DFT results

At the RPBE on rescaled r2SCAN geometries level, a self-supporting film (orientation (101), thickness 0.59 nm) of tetragonal WSi2 (No. 139) (atomic layers: 6, termination: Si on W (both faces), unrelaxed first interlayer spacing: 0.99 Å, temperature: 300 K, current direction: [010]) (remark: not checked against measurements) shows a width-normalized ballistic conductance of 6.62 G₀/nm, a G_ballistic/A of 0.855 ×10¹⁵ S/m², a ballistic conductance per unit area relative to bulk of 6.53 and a fraction of bulk conductivity at the same constant scattering time of 3.39.
According to LAK on r2SCAN geometries, an O atom (bonded to 3 In; 3.51 Å from the defect) at interstitial H (charge -1; as a hydroxyl; nearest metals In at 2.6 Å, Ga at 2.7 Å, In at 2.7 Å, In at 2.7 Å and In at 2.8 Å) in amorphous multicomponent oxide with In, Ga and Zn cations in a mole ratio of 10:1:1 (remark: such values missed their lab check; a learned potential made the glass; it may ionize in a larger cell; metals trap two of the electrons, and in HSE06 such forms are almost never as stable as charge +1) has a ¹⁷O NMR quadrupolar coupling parameter C_Q of 4.52 MHz.
At the DFT-PBEsol level, Cd-doped monoclinic Hf0.5Zr0.5O2 (P21/c) with Cd on 3.12% of cation sites and charge-compensating vacancies on 1.56% of O sites (fully relaxed, single Zr16Hf15CdO63 SQS) (remark: not checked against measurements) shows a pseudocubic short-axis length of 5.124 angstrom, a pseudocubic lattice parameter b_pc, with a_pc ≤ b_pc ≤ c_pc of 5.193 angstrom and a longest pseudocubic axis of 5.298 angstrom.
According to binary-encounter-Bethe (BEB) theory on Hartree-Fock orbitals with an ωB97M-V threshold, gaseous POBr3 (name: tribromooxophosphorus) (remark: not checked against measurements) has a total electron-impact ionization cross section at the peak of 14.3 Å² and an incident electron energy at maximum ionization cross section of 72 eV.
At the HSE06 on r2SCAN+rVV10 geometries level, wurtzite GaN alloyed with Zn and Nb at 8.33% and 4.17% of the cation sites, respectively (fully relaxed, single Ga42Zn4Nb2N48 SQS) (remark: this method missed its lab check) shows a theoretical bandgap energy (counting any defect levels) of 3.01 eV.
At the HSE06 on r2SCAN geometries level, an O atom (neighbours Ga at 1.89 Å (which has 4 O), In at 2.14 Å (5 O), In at 2.24 Å (5 O), In at 2.32 Å (5 O); 2.71 Å from the defect) at interstitial H (charge -1; as H on metal; nearest metals Ga at 1.7 Å, Zn at 2.0 Å, Zn at 2.4 Å, Zn at 2.8 Å and Zn at 3.2 Å) in amorphous multicomponent oxide with In, Ga and Zn cations in a mole ratio of 2:1:3 (remark: such values missed their lab check; a learned potential made the glass; usually not the lowest form at this charge; the sign means little, as η is near 1) shows a ¹⁷O NMR quadrupolar coupling parameter C_Q of 1.94 MHz and an asymmetry η_Q of the quadrupole coupling tensor of 0.98.
At the DFT-r2SCAN level, a Ga atom (bonded to 4 O; 3.51 Å from the defect) at an O vacancy (charge +2; the missing O was bonded to 2 In and 1 Zn; nearest metals In at 1.9 Å, In at 2.3 Å, Zn at 2.4 Å, Ga at 3.4 Å and Ga at 3.5 Å) in a-InGaZnO4 (remark: such values missed their lab check; a learned potential made the glass; includes a lasting rearrangement of the glass; the sign means little, as η is near 1) shows a NQCC C_Q for Ga-71 of -13.2 MHz and an asymmetry η_Q of the quadrupole coupling tensor of 0.90.
At the ωB97M-V//ωB97X-D3(BJ) level, the gas-phase dissociation GeMe3(OAc)⁺ → GeMe2(OAc)⁺ + CH3 (remark: not checked against measurements) shows an energy of dissociation at 0 K of 0.32 eV.
At the ωB97X-D3(BJ) level, gaseous NHSiMe3 (name: trimethylsilylaminyl radical) shows a Hirshfeld charge on each CH3 group of -0.08 e, a charge on the Si atom from Hirshfeld population analysis (HPA) of 0.41 e, a sum of Hirshfeld atomic charges in the NH group of -0.17 e, a minimum Hirshfeld spin population on a single CH3 group of 0.00, a max Hirshfeld ρ_spin on one CH3 group of 0.03 and a Si Hirshfeld spin population of 0.07.
According to rev-vdW-DF2, Si2 adsorbed on Al-terminated γ-TiAl(110) has a Bader charge on the adsorbate (net) of -2.57 e, a ΔΦ_ads at an area of 1.37 nm² per adsorbate of 0.21 eV and a highest-frequency harmonic mode of the adsorbate of 340 cm-1.
At the RPBE//r2SCAN+rVV10 level, the reaction OH(surface) + HCl(g) → Cl(surface) + H2O(g) on hydroxylated α-Al2O3(0001) with 15.3 bridging OH/nm², after substitution of 10.2 OH/nm² by Cl (A = 1.37 nm² per surface cell) (remark: not checked against measurements; a rebuilt layer, which a real surface needn't reach) shows an avg. reaction energy, zero to current coverage of 0.05 eV and an interval-averaged reaction energy (coverage from 5.1/nm² to the current coverage) of 0.08 eV.
According to r2SCAN+rVV10, a surface Ru atom (bonded to 6 Al and 4 Ru, and to Cl and W of the adsorbate; 0.2 Å above the adsorbate-free surface's top heavy atom; one of 2 alike) beside reacted WOCl4 (split into Cl3OW (on Al and Ru) and Cl (on Al and Ru)) on bare RuAl(110) (coverage 1.00 per nm²) (remark: other products may be lower) has a minimum bond distance r_min(Ru–Al) of 2.55 angstrom, a longest Ru–Al bond length of 2.72 angstrom, a shortest Ru–Ru bond length of 2.94 angstrom, a longest Ru-Ru bond distance of 3.09 angstrom, a length of the Ru-Cl bond to the adsorbed species of 2.45 angstrom and a length of the Ru-W bond to the adsorbed species of 2.60 angstrom.
According to ωB97M-V with measured sublimation enthalpies, Ir(s) formation from IrF6(g) and 3 SiH(CH3)3(g) with 3 SiF(CH3)3(g) and 3 HF(g) as by-products (remark: this method missed its lab check) has a change in enthalpy on reaction, ΔH, at 298 K of -11.87 eV.
At the rev-vdW-DF2 level, a vacancy of Se beside a vacancy of Se across the layer in free-standing monolayer 2H-MoSe2 shows a stable charge state at midgap Fermi level of 0.00 e.
According to PBEsol ΔSCF on r2SCAN+rVV10 geometries, a surface O atom (bonded to H and Zr; accepting an H bond from O; 0.8 Å above the adsorbate-free surface's top heavy atom) beside intact adsorbed MeOH on (-111)-oriented monoclinic ZrO2 after surface hydroxylation (4.5 × 10¹⁴ OH/cm² in bridging sites) (coverage = 0.75/nm2) (remark: its lab check passed, but had no case like this; a bond of the surface opens) has an E_B(O 1s) (adsorbate-free surface E_vac = 0, calibrated to one experimental line) of 535.96 eV and an O 1s chemical shift referenced to the substrate's own O 1s line of 1.13 eV.
According to transition-state theory on optB88-vdW//r2SCAN+rVV10 (no better than guessing on published processes), the initial uptake of dicarbonyl(cyclopentadienyl)(ethyl)ruthenium after the inhibitor aniline (100 Pa; a full layer wherever it stays) on bare Ru(0001) versus amorphous SiO2 with 4.1 OH per nm² (precursor at 10 Pa) (remark: r2SCAN+rVV10 missed its lab check on sticking probabilities; first steps on ideal surfaces, not a film's selectivity; one patch of a glass that a learned potential made; the slab has a lower form; this approach missed its lab check on selectivity; uptake on Ru(0001) may be too high; uptake on SiO2 is rough) has a log10 of the uptake rate ratio of Ru(0001) to SiO2 at 150 °C of 3.1, a log10 of the uptake rate ratio of Ru(0001) to SiO2 at 250 °C of 3.5 and a log10 of the uptake rate ratio of Ru(0001) to SiO2 at 350 °C of 3.7.
At the r2SCAN-D4//ωB97X-D3(BJ) level, the homogeneous gas reaction MoBr4 + SiH3 → MoBr3 + SiH3Br (abstraction route) (remark: the same calculation in ωB97M-V missed its lab check on activation energies) shows an enthalpy of activation at 298 K relative to the separated reactants on the quartet path of -37.9 kJ/mol.
At the rev-vdW-DF2//r2SCAN+rVV10 level, clean p(2×2) Ge(100) with tilted (buckled) surface dimers and adsorbed H2Se (coverage 0.78 per nm², reacted: split into SeH (on Ge) and H (on Ge), 1 Se-H bond opened) (remark: the same calculation in r2SCAN+rVV10 missed its lab check; other products may be lower) shows an energy of reactive adsorption from the gas phase, negative for exothermic adsorption of -1.42 eV.
According to rev-vdW-DF2//r2SCAN+rVV10, the reaction Zn* + 2 F* + 2 HI(g) → Zn vacancy + ZnI2(g) + 2 HF(g) at a top Zn atom (originally bonded to 5 F) on (110)-oriented ZnF2 surface (A = 1.65 nm² per surface cell) (remark: r2SCAN+rVV10 missed its lab check on which materials etch) has an overall reaction energy, normalised to the number of atoms removed of 1.39 eV.
According to ωB97M-V/SMD//B3LYP-D4, the first transition state in the aqueous oxidation of the Si-Si bond of SiH(OH)-Si on an edge of a ten-atom cage cut from silicon and capped with H, as on a (100) face (a cluster model of silicon) by H2O2 (3 further explicit waters, etchant at 1 mol/L, multistep oxidation; at this point: Si-O forms and H transfer) has a Wiberg bond order between the central Si and the leaving Si of 0.92, an IAO atomic charge at the Si centre of 0.78 e, an IAO charge on the leaving Si of 0.00 e and a Wiberg index of the developing Si···O bond of 0.33.
According to TASK on r2SCAN geometries, Si-doped GaAs (F-43m, 3.4×10²⁰ cm⁻³, 1.56% of Ga sites substituted) (neutral dopants on a regular lattice, r2SCAN cell of the dopant-free crystal, SOC off) (remark: not checked against measurements; the sampled k-points may miss some valleys) has a Fermi level position with respect to the conduction band edge (E_F − E_c) of 0.550 eV.
At the DFT-r2SCAN level, the Ru_Cu-H_i pair in cubic Cu (No. 225) (1.69 Å pair in a 108-site cell, 3 host atoms common to both first shells, H–Cu coordination number 3) shows a shortest H-Cu interatomic distance of 1.66 angstrom.
At the ωB97M-V//ωB97X-D3(BJ) level, the gas-phase dissociation AlH(AsH3) → AlH + AsH3 (remark: not checked against measurements; the neutral has a lower form) shows a bond cleavage energy at 0 K of 0.14 eV.
According to r2SCAN-D4//ωB97X-D3(BJ), the gas-phase electron-impact dissociative ionization RhCl + e⁻ → Cl⁺ + Rh + 2e⁻ (remark: not checked against measurements; a ground state's spin is unsure; an atom's spin-orbit lowering may be too small) has a minimum energy thermochemically required for the reaction at 0 K of 16.60 eV.
At the CCSD(T)//ωB97X-D3(BJ) level, the gas-phase reaction e + AsH(OH) → As(OH) + H⁺ + 2e (remark: not checked against measurements) shows a minimum energy thermochemically required for the reaction at 0 K of 16.40 eV.
At the r2SCAN molecular dynamics level, one impact of a neutral 25 eV Cl atom on bare Si(100), with buckled dimers (p(2×2)) (incident along the normal, aimed at a point 0.1 Å from the highest Si atom, on a line that passes 0.10 Å from Si at the top and 1.82 Å from Si 1.4 Å below the top, slab at 0 K, depths below the host's highest atom, negative above it) (remark: one trajectory, not a mean) shows an instantaneous projectile kinetic energy (t = 64.4 fs) of 0.55 eV, an instantaneous projectile kinetic energy (t = 93.5 fs) of 1.21 eV, an instantaneous projectile kinetic energy (t = 169.3 fs) of 0.16 eV, an instantaneous projectile kinetic energy (t = 253.2 fs) of 0.30 eV, an instantaneous projectile kinetic energy (t = 295.9 fs) of 0.26 eV and an instantaneous projectile kinetic energy (t = 379.3 fs) of 0.03 eV.
According to HSE06 on r2SCAN+rVV10 geometries, layered hexagonal (held flat) AlN with Gd on 8.33% of the cation sites (clamped to the wurtzite phase's (0001) plane at 0% biaxial strain, one quasi-random Al44Gd4N48 cell) (remark: this method missed its lab check; 4f levels left out) has a theoretical bandgap energy (counting any defect levels) of 3.60 eV.
According to DFT (LDA), the Sr3Ti2O7 member of the Ruddlesden-Popper homologous series ((001) film at -3% biaxial strain, space group Ccce, the ideal Ruddlesden-Popper cell's axes a ≤ b) (remark: the same calculation in r2SCAN+rVV10 missed its lab check; r2SCAN+rVV10 missed a lab check of how strain shifts anatase's soft mode) has a polar soft-mode frequency ω_SM along a of 209 cm-1, a b-axis soft-mode frequency of 209 cm-1, a polar soft-mode frequency ω_SM along c of 226 cm-1, an a-axis soft-mode contribution normalized to the a-axis ionic dielectric constant of 0.14, a Δε_soft/ε_ion along b of 0.14 and a relative weight of the soft mode in the phonon part of the permittivity (E ∥ c) of 0.37.
At the r2SCAN+rVV10 level, the Au-adatom defect on free-standing monolayer GeSe in the puckered phase (remark: such values missed their lab check) shows a donor level (+1/0) above E_v of 0.47 eV, a donor level (+1/0) below E_c of 1.14 eV, an ε(+1/0) vs. vacuum of -4.52 eV, an acceptor level (0/-1) above E_v of 0.93 eV, an acceptor level (0/-1) below E_c of 0.68 eV and an ε(0/-1) vs. vacuum of -4.06 eV.
According to DFT-PBEsol, the band of the bend of OH bonded to Si (the lower in wavenumber of 2 such; one mode per cell) at the reacting site before the step Mo(CO)6 → Mo(CO)5* + CO on OH-terminated α-cristobalite SiO2(101) with 4.9 single Si-OH groups per nm² (A_cell = 1.6 nm²) (remark: not checked against measurements) has an absolute IR intensity A per cell (E-field perpendicular to the surface) of 69 km/mol.
According to r2SCAN+rVV10 on rescaled r2SCAN geometries, the V_Ir–F complex in cubic IrAl (No. 221) (remark: not checked against measurements; the real crystal is probably full of vacancies, unlike this ideal one) has a base-10 logarithm of the number of vacancies per host atom needed to bind half of the fluorine atoms at 100 °C of -49.2, a base-10 logarithm of the number of vacancies per host atom needed to bind half of the fluorine atoms at 400 °C of -27.7 and a base-10 logarithm of the number of vacancies per host atom needed to bind half of the fluorine atoms at 800 °C of -17.8.
According to r2SCAN on HSE06 geometries, a Co dopant on a Si site (CoSi) in 4H-SiC (4H polytype, charge 0, spin 1/2, on the hexagonal site of Si, about Cs symmetry, nucleus: Si with 4 C at 1.88 to 1.90 Å, 3.08 Å from the atom with the most spin, mean of 2 alike) (remark: may be spin-contaminated; the isotropic part lacks core polarization) has a Si-29 contact hyperfine constant of -8.97 MHz and a ²⁹Si dipolar hyperfine coupling T (A∥ = a_iso + 2T) of -0.51 MHz.